DFT results

GaSb (gallium(III) antimonide) (#216), relaxed [111] tensile loading at a fixed hydrostatic pressure of −2 GPa, stress and strain measured from equilibrium at that pressure
functional: r²SCAN
shortest interatomic distance d(Ga–Sb) at the highest stress for pairs that were neighbours before straining: 2.72 angstrom
longest Ga-Sb distance at maximum stress among pairs that are neighbours in the undeformed lattice: 3.06 angstrom